First-principles data

Formula, Symmetry, Functional, Electronic mean free path ℓ at T = 300 K calculated with r²SCAN [nm]
ErHgTl, P6_3mc, "phonons alone in r²SCAN, at 300 K", 15.7